At the r²SCAN+rVV10 level, BiIn2Mg2 (P4/mbm) shows an interband part of Im ε(ω) at a photon energy of 0.5 eV of 190, an interband part of Im ε(ω) at a photon energy of 0.75 eV of 112, an interband part of Im ε(ω) at a photon energy of 1 eV of 72, an interband part of Im ε(ω) at a photon energy of 1.25 eV of 43, an interband part of Im ε(ω) at a photon energy of 1.5 eV of 31 and an interband part of Im ε(ω) at a photon energy of 2 eV of 14. According to DFT (r2SCAN), Zn4IrNi2 (I4/mmm) has an interband part of Im ε(ω) at a photon energy of 0.5 eV of 24, an interband part of Im ε(ω) at a photon energy of 0.75 eV of 22, an interband part of Im ε(ω) at a photon energy of 1 eV of 35, an interband part of Im ε(ω) at a photon energy of 1.25 eV of 24, an interband part of Im ε(ω) at a photon energy of 1.5 eV of 18 and an interband part of Im ε(ω) at a photon energy of 2 eV of 21. At the DFT (r2SCAN) level, CaGa4Al2 (Cmcm) shows an interband part of Im ε(ω) at a photon energy of 0.5 eV of 22, an interband part of Im ε(ω) at a photon energy of 0.75 eV of 11, an interband part of Im ε(ω) at a photon energy of 1 eV of 16, an interband part of Im ε(ω) at a photon energy of 1.25 eV of 36, an interband part of Im ε(ω) at a photon energy of 1.5 eV of 29 and an interband part of Im ε(ω) at a photon energy of 2 eV of 40. According to DFT (r2SCAN), Sn2Ni4La3 (C2/m) has an interband part of Im ε(ω) at a photon energy of 3 eV of 13 and an interband part of Im ε(ω) at a photon energy of 5 eV of 7.6.